r2SCAN predicts that PtRhMo2 [Pmm2] has an electron phonon coupling lambda of 0.37, a three lowest branches share of lambda of 25 %, a superconducting temperature of 0.18 K, a superconducting temperature anisotropic of 0.37 K, a superconducting temperature by McMillan's formula of 0.21 K and a superconducting temperature by Allen and Dynes formula of 0.21 K.
r2SCAN+U predicts that CaMn(BO3)2 [R-3] (at 300 K) has a frequency below which heat is carried in 100 nm grains (50%) of 126 cm-1 and a frequency below which heat is carried in 100 nm grains (90%) of 284 cm-1.
HSE06 + spin-orbit coupling gives p-type carriers in ReNa5O6 [C2/m] (remark: The holes are so heavy that they may hop rather than move in bands, which the calculation assumes) a Seebeck coefficient at 300 K (doping 1e+18 per cm³) of 873 μV/K, a Seebeck coefficient at 300 K (doping 1e+19 per cm³) of 675 μV/K, a Seebeck coefficient at 300 K (doping 1e+20 per cm³) of 477 μV/K and a Seebeck coefficient at 300 K (doping 1e+21 per cm³) of 279 μV/K.
r2SCAN + spin-orbit coupling gives p-type carriers in GaGeSb [P-3m1] (remark: The undoped crystal's own electrons and holes change the coefficient by 10 μV/K or more up to 10²⁰ per cm³ at 300 K, up to 10²⁰ at 600 K and up to 10²⁰ at 900 K, and the second set's often at heavier doping and lower temperature too. Those values hang on the overlap, and on giving electrons and holes the same relaxation time. r2SCAN can close a real gap. HSE06 gives these bands no gap) a Seebeck coefficient at 600 K (doping 1e+18 per cm³) of 1 μV/K, a Seebeck coefficient at 600 K (doping 1e+19 per cm³) of 3 μV/K, a Seebeck coefficient at 600 K (doping 1e+20 per cm³) of 28 μV/K and a Seebeck coefficient at 600 K (doping 1e+21 per cm³) of 50 μV/K.